Compound & System & Method & Remark & Minimum Co–Co bond length [Å] & Largest bonded Co–Co distance [Å] & Co–Cl bond length to the adsorbate [Å] & Co–Mo bond length to the adsorbate [Å] \\
\hline
bare Co(0001) & surface Co atom (bonded to 9 Co, and to Cl and Mo of the adsorbate; 0.1 Å above the adsorbate-free surface's top heavy atom; one of 2 alike) beside the adsorbed product of the step MoCl3* → MoCl2* + Cl* (earlier: MoCl5 dissociates at its bond to Cl, then the fragment gives Cl to the face), coverage 1.19 per nm² & r2SCAN+rVV10 & the product may have lower forms & 2.41 & 2.53 & 2.55 & 2.78 \\